DFT results

Calculations on a surface Ge atom (bonded to H and 2 Ge, and to Zn of the adsorbate; 1.4 Å below the adsorbate-free surface's top heavy atom) beside reacted ZnEt2 (split into C2H5Zn (on Ge and O) and C2H5 (on Si)) on Si0.5Ge0.5(100) with OH and H coadsorbed at the Si and Ge sites, respectively, of every dimer, on alternate sides of the row (0.82 nm⁻² coverage) with PBEsol ΔSCF on r2SCAN+rVV10 geometries (remark: its lab check passed, but had no case like this; one random arrangement of the alloy; a 3p hole stands in for the 3d one; other products may be lower) yield a Ge 3d5/2 core ionization energy (relative to the vacuum level of the surface with no adsorbate, calibrated using one experimental peak) of 33.32 eV and a Ge 3d5/2 BE shift from the substrate signal of -0.05 eV. With HSE06 ΔSCF on r2SCAN+rVV10 geometries, we obtain for a surface Ge atom (bonded to 3 Ge, and to As of the adsorbate; 0.7 Å below the adsorbate-free surface's top heavy atom) beside intact adsorbed AsH3 on clean Ge(100)-p(2×2) surface with asymmetric dimers (0.78 nm⁻² coverage) (remark: its lab check passed, but had no case like this; a 3p hole stands in for the 3d one; at best metastable, as a reacted form is lower) a Ge 3d5/2 core ionization energy (relative to the vacuum level of the surface with no adsorbate, calibrated using one experimental peak) of 34.21 eV and a Ge 3d5/2 BE shift from the substrate signal of 0.39 eV.